Calculated properties

r2SCAN+rVV10 predicts that CsAg2InCl6 [R3] has a magnitude of C_Q(In) of 27.1 MHz and an In NQR frequency ν_NQR (highest line) of 4.51 MHz.